DFT results

Compound	System	Functional	Remark	Result
supported Pt4 cluster on the bare (101̄0) facet of ZnO in the wurtzite (B4) structure	lowest-energy structure found, unreacted with the surface	PBEsol	the same calculation in r2SCAN+rVV10 missed its lab check; rests on an intact structure that is metastable against reacting with the surface	binding energy per atom relative to isolated adatoms (positive = bound) 1.35 eV; reaction energy for cluster(N) → cluster(N−1) + isolated adatom, all adsorbed 1.77 eV; formation energy per atom with respect to bulk metal 1.90 eV; energy required to break up into separate 2- and 2-atom clusters on the surface 2.98 eV
a 6-atom Bi cluster on monolayer WSe2	lowest form found, unreacted with the surface	HSE06+D3(BJ)//r²SCAN+rVV10	the same calculation in r2SCAN+rVV10 missed its lab check	binding energy per atom relative to isolated adatoms (positive = bound) 1.83 eV; cluster binding energy per atom with respect to atoms in vacuum (> 0 if bound) 2.38 eV; energy required to break up into separate 4- and 2-atom clusters on the surface 1.45 eV
cluster of 3 Mo atoms on the bare TiC(100) surface	lowest-energy structure found, unreacted with the surface	RPBE	the same calculation in r2SCAN+rVV10 missed its lab check; rests on an intact structure that is metastable against reacting with the surface	binding energy per atom relative to isolated adatoms (positive = bound) 0.72 eV; reaction energy for cluster(N) → cluster(N−1) + isolated adatom, all adsorbed 1.26 eV; formation energy per atom with respect to bulk metal 1.78 eV; cluster binding energy per atom with respect to atoms in vacuum (> 0 if bound) 3.88 eV
4-atom W nanocluster on ML h-BN	lowest-energy structure found, unreacted with the surface	r²SCAN+rVV10	this method missed its lab check	binding energy per atom relative to isolated adatoms (positive = bound) 3.35 eV; reaction energy for cluster(N) → cluster(N−1) + isolated adatom, all adsorbed 4.54 eV; formation energy per atom with respect to bulk metal 4.66 eV; cluster binding energy per atom with respect to atoms in vacuum (> 0 if bound) 3.69 eV; energy required to break up into separate 2- and 2-atom clusters on the surface 5.72 eV